First-principles data

According to PBEsol, the As1 B3 P1 Sb1(010) surface (Cm) (3.4 Å film) has an ionization potential (IP) of 5.3 eV.

At the HSE06 level, the Bi1 Fr3(110) surface (Fm-3m) (6.6 Å film) (remark: doubtful: this k-mesh is coarse for a metal) shows an ionization potential (IP) of 2.1 eV.

According to r2SCAN+SOC, the Cd1 O2 Zn1(010) surface (Cmc2₁) (12.6 Å film) has an ionization potential (IP) of 5.4 eV.

According to HISS, the Al3 In2 P4 Sb1(010) surface (Cm) (4.1 Å film) has an ionization potential (IP) of 6.3 eV.

According to HSE12s, the Mo1 N3 Y1(010) surface (Pmc2₁) (11.8 Å film) has an ionization potential (IP) of 5.7 eV.

At the rVV10 level, a sheet of RhTeBr (P3m1) (2 layers) (remark: doubtful) shows an ionization potential (IP) of 4.6 eV.

According to LDA, the Ba2 S3 Sr1(10-10) surface (P-3m1) (11.4 Å film) has an ionization potential (IP) of 4.0 eV.

According to HSE06, the Cr1 Nb1 Te5(010) surface (P2₁/m) (5.7 Å film) has an ionization potential (IP) of 4.7 eV.

At the PBEsol level, the Ag2 Au1 S4 V1(100) surface (I-42m) (13.8 Å film) shows an ionization potential (IP) of 5.8 eV.

According to WC, the Al1 Cu1 Se1 Te1(010) surface (Cc) (4.1 Å film) has an ionization potential (IP) of 5.5 eV.

At the N12 level, the Pb5 S1 Se4(100) surface (I4/m) (9.6 Å film) shows an ionization potential (IP) of 4.3 eV.

At the MS1 level, the (110) surface of RbTlS (C2/m) (16.8 Å film) shows an ionization potential (IP) of 3.7 eV.